cubic indium sesquioxide, Ru at the In position, charge +1, spin 1, on the In site with 6 O at a mean 2.18 Å, about Ci symmetry, nucleus: In with 6 O at 2.12 to 2.30 Å, 3.34 Å from the atom with the most spin, mean of 2 alike; HSE06 (remark: the isotropic part lacks core polarization); smallest-magnitude principal value of the ¹¹⁵In hyperfine tensor: 66.8 MHz; A(¹¹⁵In) principal value (second largest in magnitude): 67.5 MHz; principal ¹¹⁵In hyperfine coupling constant of largest magnitude: 76.6 MHz